| Crystal | Space group | Functional | Result |
|---|---|---|---|
| MoWTe₂Se₂ | P3m1, no. 156 | r2SCAN+rVV10 | energy above hull 52 meV/atom; cohesive energy 4.54 eV/atom; density 8.31 g/cm³; formation energy with spin-orbit coupling -0.391 eV/atom |
| Fr2CmO3 | Cmc21 | HSE | calculated band gap 0.83 eV |